First-principles data

pristine Ru(0001), HfCl4 adsorbed on a full inhibitor layer of butylamine (bound by BuNH2 → C4H10N* + ½ H2; 2.5 per nm²), less one molecule per cell,, cell footprint 1.57 nm² by transition-state theory on rev-vdW-DF2//r²SCAN+rVV10 (remark: not checked against measurements; with estimated vibrations) → Arrhenius E_des for intact molecular desorption at 250 °C 2.48 eV, log10 k_des (k_des in s⁻¹) for desorption of the intact molecule at 150 °C -11.9, log10 k_des (k_des in s⁻¹) for desorption of the intact molecule at 250 °C -6.3, log10 k_des (k_des in s⁻¹) for desorption of the intact molecule at 350 °C -2.5
a-InGaZnO (In:Ga:Zn = 5:1:6), O atom (bonded to 1 In and 3 Zn; 3.00 Å from the defect) at an O vacancy holding one H (charge +1; as H on metal; the missing O was bonded to 1 In and 3 Zn; nearest metals Zn at 1.8 Å, In at 2.1 Å, Zn at 2.4 Å, Zn at 2.4 Å and In at 3.6 Å) by HSE06 on r²SCAN geometries (remark: such values missed their lab check; a learned potential made the glass) → C_Q(¹⁷O) 2.71 MHz
beta-carborundum, Co_Si, BTE-RTA, T = 300 K, q = +1, n_def = 1e20 cm⁻³, carrier-phonon scattering not included by HSE06 (partly with r²SCAN force constants) + T-matrix and Boltzmann transport (remark: the same calculation in r2SCAN missed its lab check on dopants that give free carriers; the defect's scattering is probably a little low; may not be converged in the phonon mesh; from a small supercell, whose images affect the defect strongly) → frequency below which phonons carry 50% of the heat 3.1 THz, Λph at 50% cumulative κph 1100 nm
loss of Cl⁻ from SiCl₃(NH₂) on gas-phase electron attachment to leave neutral SiCl₂(NH₂) by ωB97M-V//ωB97X-D3(BJ) (remark: not checked against measurements) → thermochemical onset at 0 K 1.25 eV
aqueous cleavage of the Si-H bond of Si(OH)-H on an edge of a ten-atom cage cut from silicon and capped with H, as on a (100) face (a cluster model of silicon) by OH⁻, 3 additional explicit water molecules, 1 M etchant, associative mechanism by ωB97M-V/SMD//B3LYP-D4 (remark: this method missed its lab check; the change with temperature is unreliable) → maximum Gibbs energy rise from the reactants or any minimum to a later transition state at 80 °C 66.8 kJ mol⁻¹, log10 of the per-bond transition state theory rate in s⁻¹ at 80 °C in 1 M etchant 3.0
the gas-phase dissociative ionization e⁻ + Mo(C6H6)(CO) → Mo(CO) + C6H6⁺ + 2 e⁻ by B2GP-PLYP-D3(BJ)//ωB97X-D3(BJ) (remark: not checked against measurements; the double hybrid and the other functionals disagree) → thermochemical onset at 0 K 12.40 eV
porous OSG low-k dielectric (SiCOH) with Si:CH3 = 3:2 (represented by Si₂₇C₁₈O₄₅H₅₄), one H2O molecule, TS structure, migration bottleneck in one model cell, d(center–nearest atom) = 2.4 Å in the pristine glass, shortest contact r(H···H) = 2.32 Å by r²SCAN+rVV10 (remark: the glass is a bond-switching model; one of the path's saddles is unconfirmed, so the barrier may be too low; a lower path may be missing) → rigid-host harmonic frequency ω of guest mode 7 (in descending order of frequency) 70 1/cm, rigid-host harmonic frequency ω of guest mode 8 (in descending order of frequency) 60 1/cm
CF3C(O)CO adsorbed on Rh(211) by rev-vdW-DF2 (remark: this method missed its lab check) → formation energy w.r.t. H₂O(g) + CH₄(g) + HF(g) + H₂(g) 5.10 eV
OSG network (SiCOH) of composition Si₂₂C₂₂O₃₃H₆₆ with as many CH3 groups as silicon atoms, reaction Si-CH3 + HCl → Si-Cl + CH4 of one molecule with one Si-CH3 bond, at the saddle point for one representative bond, initial d(Si–C) = 1.84 Å, attacked Si bound to 3 O + 1 C, leaving C to 3 H + 1 Si, initial angles to the bond at C = 111°, 111°, 111° by r²SCAN+rVV10 (remark: the glass is a bond-switching model) → QTAIM charge of the attacked Si center 3.15 e, Bader charge q(C) of the leaving atom -0.38 e, Bader effective charge of the Cl atom originating from the molecule -0.70 e, Bader charge on the transferred H atom 0.08 e
cassiterite (tin(IV) oxide), (F_O–V_Sn) defect complex, charge -2, spin 1/2, about C1 symmetry, nucleus: Sn with 6 O at 2.03 to 2.07 Å, 3.95 Å from the atom with the most spin by PBEsol on HSE06 geometries (remark: the isotropic part lacks core polarization) → ¹¹⁹Sn isotropic hyperfine parameter 33.0 MHz, A_dip(¹¹⁹Sn) (A∥ = A_iso + 2A_dip) -0.35 MHz
beta-trisilicon tetranitride [#176], (Mg_Si–O_N) defect complex, charge 0, spin 1/2, on the N site with 3 Si at a mean 1.74 Å, about C1 symmetry, nucleus: Si with 4 N at 1.73 to 1.74 Å, 3.34 Å from the atom with the most spin by hybrid DFT (HSE06) → spin-up minus spin-down electron count in the atom's Voronoi cell 0.000 electrons, p-projected spin magnetization within the atom's PAW sphere -0.001 electrons, atomic d spin population ρd (PAW sphere) 0.001 electrons
polar orthorhombic HfO₂ (space group 29) with cation-site Ca at 3.12% and compensating O vacancies on 1.56% of the O sublattice, Hf₃₁CaO₆₃ SQS (one configuration), (001) film, in-plane strain +3% biaxial, single domain, long axis labelled 1, polarization axis labelled 3 with its sense taken from the fluorite parent by r²SCAN+rVV10 (remark: not checked against measurements) → elastic stiffness C44 82 GPa, elastic stiffness C55 45 GPa, elastic stiffness C66 91 GPa
bare Si(100), with buckled dimers (p(2×2)), Si atom (bonded to F and 3 C) of intact adsorbed SiMe3F, coverage 0.85 per nm² by HSE06 ΔSCF on r²SCAN+rVV10 geometries (remark: its lab check passed, but had no case like this; at best metastable, as a reacted form is lower; less sure, as electrons probably drifted into a level that the hole pulls down) → Si 2p3/2 BE (vs. E_vac of the adsorbate-free surface, one-point calibration to experiment) 107.37 eV, Si 2p3/2 BE shift from the substrate signal 3.08 eV
hexagonal La2O3 [P-3m1], Zr on La's site, charge +1, atom: O with 1 Zr at 2.24 Å, 4 La at 2.60 to 2.79 Å and 2 O at 2.76 to 2.81 Å, 2.2 Å from the defect by r²SCAN ΔSCF (remark: such values missed their lab check) → oxygen 1s core-electron binding energy minus its value at the same site in the defect-free lattice 0.30 eV, ΔEB(O 1s) relative to the perfect-crystal O site average 0.04 eV, O 1s BE shift due to initial-state effects, relative to the same lattice site in the pristine bulk 0.25 eV, screening contribution to the O 1s binding-energy shift with respect to the corresponding site in the pristine crystal 0.05 eV
the gas-phase dissociation HNO → NH + O by B2GP-PLYP-D3(BJ)//ωB97X-D3(BJ) (remark: not checked against measurements) → bond dissociation energy at 0 K 4.86 eV
V_O filled by one H in amorphous Ga-Zn-O, Ga:Zn = 1:5, avg. over sites by hybrid DFT (HSE06) (remark: a learned potential made the glass; not checked against measurements; leaves out levels buried in the valence band, so may be too shallow; some of its traps are shallow in r2SCAN, and may ionise in a larger cell) → occupied defect Kohn–Sham eigenvalue relative to the CBM, charge -1 -0.98 eV
methylated amorphous SiO2 (a model of SiOCH), with 2.8 Si-CH3 and 1.4 OH per nm², reaction OH* + AcOH → OAc* + H2O (AcOH = acetic acid), 1.45 nm² cell, gas at 10 Pa by transition-state theory on ωB97M-V//r²SCAN+rVV10 (remark: r2SCAN+rVV10 missed its lab check on sticking probabilities; a lower, reacted state exists; one patch of a glass that a learned potential made; the slab may have a lower form) → log10 of the net rate per site in s⁻¹ at 150 °C, for this reaction in the absence of competing ones -2.2, log10 of the net rate per site in s⁻¹ at 250 °C, for this reaction in the absence of competing ones -2.0, log10 of the net rate per site in s⁻¹ at 350 °C, for this reaction in the absence of competing ones -1.9, log10 of the net rate per site in s⁻¹ at 450 °C, for this reaction in the absence of competing ones -1.8
α-calcium difluoride, (O_F–Hᵢ) defect complex, lowest formation energy configuration for each q by hybrid DFT (HSE06) (remark: the pair may not be bound; an unsure charge correction; not checked against measurements) → pressure coefficient of the (+2/+1) transition level relative to the valence band maximum -62 meV/GPa, pressure derivative of the (+2/+1) level depth below the conduction-band minimum 138 meV/GPa
protolytic ligand substitution of TaCl₅(g) with HN(CH₃)₂(g) that produces Ta(N(CH₃)₂)Cl₄(g) and releases HCl(g) by CCSD(T)//ωB97X-D3(BJ) (remark: the same calculation in ωB97M-V missed its lab check on activation energies; its basis overbinds saddles with such heavy atoms, so the barrier is probably too low) → enthalpic barrier at 298 K from infinitely separated reactants along the singlet reaction path 23.8 kJ mol⁻¹
aluminium nitride (AlN), (C_N–V_Al) defect complex, charge -1, spin 1/2, about Cs symmetry, nucleus: Al with 3 N at 1.87 to 1.92 Å and 1 C at 1.94 Å, 3.12 Å from the atom with the most spin by DD-PBE0 on HSE06 geometries (remark: this charge is never the stable one; the isotropic part lacks core polarization) → isotropic hyperfine parameter a for ²⁷Al 3.77 MHz, ²⁷Al anisotropic hyperfine constant b (A∥ = a + 2b) -0.48 MHz
amorphous Ru20Si80, melt-quenched by DFT-PBEsol (remark: not fully relaxed; a learned potential made the glass) → representative Ru-to-nearest-Ru distance 2.95 Å, typical d(Ru–nearest Si) 2.37 Å, representative Si-to-nearest-Si distance 2.38 Å
Cu(111) with a terrace Br coverage of 1.1 nm⁻², etch step *CuBr + *Br → CuBr2(g) (the Cu is an adatom, and takes Br from the terrace), simulation cell with a 0.88 nm² cross-section parallel to the surface by rev-vdW-DF2//r²SCAN+rVV10 (remark: not checked against measurements; a higher saddle may lie on the way) → activation energy 0.10 eV, energy barrier of the back reaction from the adsorbed products 0.17 eV
clean TiN(100), reaction [C4H9S]* + MoF6 → F* + [C4H9S]MoF5* at a full inhibitor layer of butanethiol (bound by BuSH → C4H9S* + ½ H2; 5.6 per nm²), 10 Pa gas pressure, 1.78 nm² cell by transition-state theory on optB88-vdW//r²SCAN+rVV10 (remark: not checked against measurements; from a constrained structure, not a true saddle; the reference layer relaxed to a lower form; the top may be a constrained point on the way into the layer; with estimated vibrations) → log10 of the reaction probability at 400 °C -11.6
gaseous Mo(PhEt)2, name: bis(ethylbenzene)molybdenum by binary-encounter-Bethe (BEB) theory on Hartree-Fock orbitals with an ωB97M-V threshold (remark: not checked against measurements; Hartree-Fock's electronic state may differ from DFT's) → total ionisation cross section σ_ion for 50 eV electrons 44.5 Å², total ionisation cross section σ_ion for 70 eV electrons 46.1 Å², total ionisation cross section σ_ion for 100 eV electrons 44.3 Å², total ionisation cross section σ_ion for 200 eV electrons 34.5 Å², total ionisation cross section σ_ion for 500 eV electrons 20.0 Å², total ionisation cross section σ_ion for 1000 eV electrons 12.1 Å²